With rev-vdW-DF2, we obtain for SiH3 adsorbed on Cu(111) a shortest bond from adsorbate Si to surface Cu of 2.42 Å, a shortest bond from adsorbate H to surface Cu of 1.80 Å and a longest Si-H bond length within the adsorbate of 1.58 Å.